Calculated properties

MnRu$_3$ [P6$_3$/mmc], (0001) facet by r²SCAN -> workfunction 4.80 eV
Y$_2$Pd$_4$Zn$_3$ [Cmce], (131) facet by r²SCAN -> workfunction 4.06 eV